Bi3TiBa (space group P63/mmc), Sr_Ba, 1 out of 6 / HSE06 / DOS within ~0.4 eV of EF 0.486 states/eV per atom
Al2Sc6O (space group Fm-3m) / OFR2 / DOS within ~0.4 eV of EF 0.971 states/eV per atom
Al3AgTi2 (space group P3m1), Hf_Ti (site 2 of 2), 1 out of 8 / HSE12s / DOS within ~0.4 eV of EF 0.474 states/eV per atom
L12 NbRu3 (space group Pm-3m), Au substituting for Ru, 1 in 24 / HSE06 / DOS within ~0.4 eV of EF 0.781 states/eV per atom
Zn4PS2Cl (space group I4/mmm) / PBEsol / DOS within ~0.4 eV of EF 0.189 states/eV per atom
GaZnAu6Ba2 (space group R-3m), Si_Ga, 1 out of 4 / r2SCAN+SOC / DOS within ~0.4 eV of EF 0.406 states/eV per atom
Zn6CuRuSr2 (space group C2/m) / r2SCAN+SOC / DOS within ~0.4 eV of EF 0.420 states/eV per atom
AuTi4SbN2 (space group P-6m2) / HSE06 / DOS within ~0.4 eV of EF 0.536 states/eV per atom
In2NbHf5 (space group C2/m), Zn_In, 1 out of 8 / HSE06 / DOS within ~0.4 eV of EF 0.616 states/eV per atom
NbPd14Al (space group P4/mmm), neutral Pd vacancy (site 2 of 5), 32-atom cell / PBEsol / DOS within ~0.4 eV of EF 1.020 states/eV per atom
FeTa4P (space group P4/mcc), Pt_Fe, 1 out of 4 / r2SCAN+rVV10 / DOS within ~0.4 eV of EF 0.717 states/eV per atom
Ga5As2Sb3 (space group Cm), neutral As_Sb (site 1 of 3), 30-atom host supercell / LDA / DOS within ~0.4 eV of EF 0.046 states/eV per atom
Co5Rh3Ru4 (space group P3m1) / AM05 (remark: doubtful) / DOS within ~0.4 eV of EF 1.264 states/eV per atom / spin polarisation of the electronic states near the Fermi level -2.51 % / largest on-site spin moment 1.726 μ_B
Mo2W3Ta2 (space group C2/m), neutral Ta_W (14-fold site), 28-atom host supercell / AM05 / DOS within ~0.4 eV of EF 0.562 states/eV per atom
ZrV2B2 (space group I4/mmm), Ta substituting for V, 1 in 10 / r2SCAN / DOS within ~0.4 eV of EF 0.487 states/eV per atom
CuPt2Y (space group P4/mmm) / PBEsol / DOS within ~0.4 eV of EF 0.167 states/eV per atom